[RPBE] In at the Σ13 symmetric tilt grain boundary of fcc Cu with boundary plane (431) and tilt axis [-111], one solute atom per 0.98 nm² (remark: the same calculation in r2SCAN missed its lab check): segregation energy from a substitutional site in bulk Cu (negative if bound) (most stable site) = -0.78 eV